crystal; space group; system; theory; result
orthorhombic Au5Cu3In; Imm2; -; DFT-LDA; density of states within about 0.4 eV of the Fermi level 0.319 states/eV per atom
orthorhombic Hf2NbO8Ti; Pmm2; -; r2SCAN+SOC; density of states within about 0.4 eV of the Fermi level 0.150 states/eV per atom
monoclinic Ba2IrO6Sr; C2/m; -; revTPSS; "density of states within about 0.4 eV of the Fermi level 0.279 states/eV per atom; spin polarisation near the Fermi level 62.68 %; largest spin moment on one atom 1.586 μB"
rhombohedral Li5Tl2; R-3m; Cd at the Tl position, substituted fraction x = 1/8; DFT-LDA; density of states within about 0.4 eV of the Fermi level 0.357 states/eV per atom